First-principles data

rhombohedral Ga3N2As (R32, no. 155) by r²SCAN+rVV10 => density 4.228 g/cm³, mean distance to the nearest neighbour 1.934 Å, lattice constant a 5.573 Å, lattice constant c 27.34 Å, mean distance from the Ga site to its first shell of neighbours 1.850 Å
hexagonal Hf4AlC3 (P63/mmc, no. 194), +0.5% (11-20) biaxial strain by r2SCAN meta-GGA => lattice constant a 3.292 Å, lattice constant c 25.02 Å, density 11.03 g/cm³, mean distance to the nearest neighbour 2.350 Å, shortest distance from C to its first shell of neighbours 2.224 Å, longest distance from C to its first shell of neighbours 2.389 Å
Pt3AuZn4 (P4/mmm), +1.5% uniaxial strain along [100], other dimensions held by r2SCAN meta-GGA => density of states within about 0.2 eV of the Fermi level 0.229 states/eV per atom, energy relative to the unstrained cell 2.478 meV/atom, uniaxial stress, positive in tension 3.642 GPa
BaCa2Al (Cmcm) by r²SCAN-L => theoretical band gap 0.00 eV
cubic RuPtRhAl (F-43m, no. 216) by HSEsol => volume 13.8 Å³ per atom
tetragonal ordered BeSe0.5S0.5 (P-4m2, no. 115) by DFT (PBEsol) => electron effective mass 0.33 electron masses
tetragonal Mg5PdIn2 (I4/mmm, no. 139), +1% (001) biaxial strain by r2SCAN meta-GGA => volume 20.3 Å³ per atom
rhombohedral ordered CdS0.5Se0.5 (R-3m, no. 166) by HSE12s => theoretical smallest direct gap 0.895 eV
tetragonal TaGeSb (P4/nmm, no. 129) by r2SCAN meta-GGA => density of states within about 0.2 eV of the Fermi level 0.272 states/eV per atom
rhombohedral CAtN (R3m, no. 160), at the lattice parameters of CIN by r²SCAN+D3(BJ)+SOC => hole mass (harmonic mean over directions) 0.683 m_e
orthorhombic ordered GeSe0.5Te0.5 (Pmn21, no. 31), +1.2% (010) biaxial strain by r²SCAN+rVV10 => longest distance from Ge to its first shell of neighbours 2.746 Å, strain normal to the (010) plane -0.581 %
rhombohedral MgAg4As2 (R-3m, no. 166) by DFT (PBEsol) => formation energy -0.07 eV per atom
hexagonal RbCaCO3F (P-6m2, no. 187) by SevenNet-0 (machine-learned potential) => shear modulus (Hill average) 23.03 GPa, Young's modulus (Hill average) 59.66 GPa, elastic constant C11 79.57 GPa, elastic constant C12 31.09 GPa, elastic constant C13 30.95 GPa, elastic constant C33 92.60 GPa
monoclinic Mg2Pt2Ga3 (C2/m, no. 12) by r2SCAN meta-GGA => volume 17.0 Å³ per atom
orthorhombic Ga4BPAs4 (Imm2, no. 44) by GW (G₀W₀@r²SCAN) => theoretical band gap 0.88 eV
tetragonal La2FeIr4Si3 (P-4m2, no. 115) by mBEEF (remark: not the ground state; doubtful: it includes the strain energy of another functional's geometry) => formation energy -0.89 eV per atom